First-principles data

Within HSE06, the point defect Ptᵢ in beta-N₄Si₃ (P6₃/m, no. 176) (charge -1, spin 1/2, about C3h symmetry, nucleus: Pt with 9 N at 2.55 to 2.93 Å and 3 Si at 2.58 Å, part of the defect and with the most spin) (remark: transition-metal guests' couplings missed their lab check; this charge is never the stable one; much of the isotropic part may be the PAW potential's error; the orbital term is left out, and may be large) is found to have a principal ¹⁹⁵Pt hyperfine value (smallest in size) of 26371 MHz, a principal ¹⁹⁵Pt hyperfine value (middle in size) of 26371 MHz, a principal ¹⁹⁵Pt hyperfine value (largest in size) of 26425 MHz and a core-polarization part of the isotropic ¹⁹⁵Pt hyperfine coupling of 192 MHz. Pt(Si)–As(Si) in Si (charge -1, spin 1, about C3v symmetry, nucleus: Pt with 3 Si at 2.31 Å and 1 As at 2.42 Å, part of the defect and with the most spin) was studied in HSE06 (remark: transition-metal guests' couplings missed their lab check; the ground state is unsure; sensitive to the k-mesh; much of the isotropic part may be the PAW potential's error; the orbital term is left out, and may be large), where its principal ¹⁹⁵Pt hyperfine value (smallest in size) equals -178 MHz, its principal ¹⁹⁵Pt hyperfine value (middle in size) equals -178 MHz, its principal ¹⁹⁵Pt hyperfine value (largest in size) equals -607 MHz and its core-polarization part of the isotropic ¹⁹⁵Pt hyperfine coupling equals -132 MHz.